Simulation summary

We ran MACE-MPA-0 (machine-learned potential) on NiPtTe2 (space group #160) (remark: doubtful: it includes the strain energy of another functional's geometry) and found that its formation energy from the elements is -0.23 eV atom⁻¹.
When ZrTe5 (space group Cmcm) is calculated with r2SCAN+SOC (remark: doubtful: it includes the strain energy of another functional's geometry), the formation energy from the elements is -0.56 eV atom⁻¹.
We ran MACE-MPA-0 (machine-learned potential) on CoRu5Mo2 (space group #38) and found that its formation energy from the elements is -0.03 eV atom⁻¹.
We ran DFT (PBEsol) on Sn2Cu3Ag3 (space group #25) and found that its formation energy from the elements is 0.03 eV atom⁻¹.
We ran DFT (PBEsol) on Ba2VTaO6 (space group P4/mmm) and found that its formation energy from the elements is -2.94 eV atom⁻¹.
When InGa3Sb4 (space group P-4m2) is calculated with SCAN (remark: doubtful: the cell isn't fully relaxed), the formation energy from the elements is -0.15 eV atom⁻¹.
We ran DFT (PBEsol) on ScPbSe2I (space group I-4m2) and found that its formation energy from the elements is -0.93 eV atom⁻¹.
When Al2InYO6 (space group #164) is calculated with r2SCAN meta-GGA (remark: doubtful: it includes the strain energy of another functional's geometry), the formation energy from the elements is -3.01 eV atom⁻¹.
When Fe16Sc6Ge7 (space group #225) is calculated with DFT (PBE), the formation energy from the elements is -0.31 eV atom⁻¹.
We ran DFT (PBEsol) on Ru3Ta (space group #221) and found that its formation energy from the elements is -0.17 eV atom⁻¹.
When CuNaO (space group #139) is calculated with DFT (PBEsol), the formation energy from the elements is -0.98 eV atom⁻¹.
We ran rSCAN on CdSn5O6 (space group #6) (remark: doubtful: it includes the strain energy of another functional's geometry) and found that its formation energy from the elements is -1.37 eV atom⁻¹.